Simulation summary

Si dangling bond with one Ge, one O and one Si neighbour near the interface of HfO2/SiO2 on (001)-oriented Si0.5Ge0.5 strained to Si, 0.7 Å into the Si0.5Ge0.5 from interface 1, the upper (001) face of Si0.5Ge0.5 against SiO2, total charge +1, reaction: Si-H → bare Si + H in a nearby bond
functional: HISS
remark: one path at one site in one model; the same calculation in HSE06 missed its lab check
backward barrier: 0.94 eV

dimerized Si(100)-(2×1) with one terminal Si-F bond per dimer atom, etch step (*Si)SnF3 → *SiF + SnF2(g) (SnF2 leaving; once the site has reacted with 2 F2; Sn in place of the reacting Si atom), 1.18 nm² slab model
functional: rev-vdW-DF2//r2SCAN+rVV10
remark: r2SCAN+rVV10 missed its lab check on barriers; may include the relief of strain in an etched pit
reverse barrier height (from an intermediate state): 1.46 eV

α-cristobalite SiO2(101) with 4.9 single silanols per nm², reaction O-Sb(NMe2)2* + H2O → O-Sb(NMe2)(OH)* + HNMe2 (co-reactant's ligand exchange; following O-H* + Sb(NMe2)3 → O-Sb(NMe2)2* + HNMe2; the grafted Sb is bonded to one O of the surface), 1.63 nm² cell
functional: ωB97M-V//r2SCAN+rVV10
remark: r2SCAN+rVV10 missed its lab check on barriers; a higher saddle may lie on the way; other bonds change too; the saddle covers only a later part of the step; the saddle covers only part of the step
E_a,rev (from adsorbed products): 0.48 eV

(NH2 + H)/AlN(10-10) (1 NH2 per top Al site, 1 H per top N site), etch step *Al + *NH2 + HF(g) + NH3(g) → *Al-F + NH3(g) + NH3(g) (HF turning NH2 into NH3, with NH3 as the proton's relay), 0.93 nm² slab model
functional: RPBE//r2SCAN+rVV10
remark: not checked against measurements; a barrierless path may exist; a higher saddle may lie on the way; the saddle covers only a later part of the step; the saddle covers only part of the step
E_a,rev (from adsorbed products): 0.32 eV

Si dangling bond with three Si back-bonds near the SiO2/Si0.75Ge0.25(001) interface, the Si0.75Ge0.25 strained to Si, 0.8 Å into the Si0.75Ge0.25 from interface 2, total charge 0, reaction: Si-F → bare Si + F in a nearby bond
functional: DFT-r2SCAN
remark: one path at one site in one model; the bonds that change differ from those named; the products have a lower arrangement; a lower spin state wasn't relaxed; not checked against measurements
backward barrier: 0.24 eV
ΔE_rxn: 2.22 eV

Ge(001)-(2×1):H surface, apart from the reacting sites, reaction PH2* + H* → PH* + H2(g) (elimination from an adsorbed fragment; the group's H leaves with the other site's H) at neighbouring atoms of two dimers in one row (Ge-PH2 and Ge-H), lateral cell area of 2.56 nm²
functional: RPBE//r2SCAN+rVV10
remark: not checked against measurements; a spin crossing wasn't calculated; its electronic state is in doubt; the path's product lies well above the lowest
E_a,rev (from adsorbed products): 0.12 eV

hydroxylated wurtzite ZnO(10-10), with 3.0 terminal OH, 3.0 bridging OH and 3.0 H2O per nm², etch step *Zn + *OH + HF(g) + HF(g) → *Zn-F + HF(g) + H2O(g) (HF turning OH into H2O, with a second HF as the proton's relay), 1.34 nm² slab model
functional: RPBE//r2SCAN+rVV10
remark: not checked against measurements; a barrierless path may exist; a higher saddle may lie on the way; the saddle covers only a later part of the step; the saddle covers only part of the step
E_a,rev (from adsorbed products): 0.36 eV

otherwise H-terminated GaN(0001)-(2×2) with N adatoms, reaction OH* + H* → H2O(g) (recombinative desorption) at an adatom and the nearest rest atom (N-H and Ga-OH), lateral cell area of 1.05 nm²
functional: ωB97M-V//r2SCAN+rVV10
remark: r2SCAN+rVV10 missed its lab check on barriers; other bonds change too; the saddle may be that of another motion
E_a,rev (from adsorbed products): 2.72 eV
overall energy barrier including desorption (largest rise from any state to a later one): 3.70 eV

O vacancy in the interfacial region between an amorphous Al2O3 film and the SnO(001) substrate, 2.7 Å into the amorphous Al2O3 from interface 1, total charge +1, reaction: H in the O vacancy → the vacancy + H on a nearby anion
functional: HSE06+D3(BJ)
remark: one path at one site in one model; an end point may not be fully relaxed; the products have a lower arrangement; not checked against measurements
backward barrier: 0.09 eV
ΔE_rxn: 2.12 eV

(111)A-oriented InP with a clean 2×2 surface, reaction GaCl3(g) → GaCl2* + Cl* (dissociative adsorption; GaCl2 goes to the P atom and Cl to the In atom) at two bonded surface atoms (bare In and bare P), lateral cell area of 1.80 nm²
functional: r2SCAN+rVV10
remark: this method missed its lab check on barriers; other bonds change too
reverse activation barrier E_a(rev): 0.83 eV

oxygen vacancy near the a-HfO2/a-InGaZn4O7 interface, 0.6 Å into the amorphous InGaZn4O7 from interface 1, total charge +1, reaction: H in the O vacancy → the vacancy + H on a nearby anion
functional: DFT-HSE06
remark: one path at one site in one model; the vacancy has moved by the end; not checked against measurements
backward barrier: 0.13 eV
ΔE_rxn: 0.83 eV

DB_As (back bonds to two Ga and one In) near the interface of Al2O3 with (110)-oriented In0.5Ga0.5As, 1.1 Å into the In0.5Ga0.5As from interface 2, the lower (110) face of In0.5Ga0.5As against Al2O3, total charge 0, reaction: As-H → bare As + H on a nearby anion
functional: RPBE
remark: one path at one site in one model; an end point may not be fully relaxed; the climb out of an intermediate well exceeds this barrier; more than one step, with one saddle converged; not checked against measurements
backward barrier: 0.63 eV